Calculated properties

MgPtAl3 (space group P21/m); r2SCAN; ρ × λ (worst axis) 17.0 ×10⁻¹⁶ Ω m²
CaPt12B6 (space group R-3m); r2SCAN; ρ × λ (worst axis) 28.4 ×10⁻¹⁶ Ω m²
Tl5I5Br (space group C2/m); r2SCAN+rVV10; ρ × λ (worst axis) 238 ×10⁻¹⁶ Ω m²
SrAu2Zn2 (space group I4/mmm); r2SCAN; ρ × λ (worst axis) 20.1 ×10⁻¹⁶ Ω m²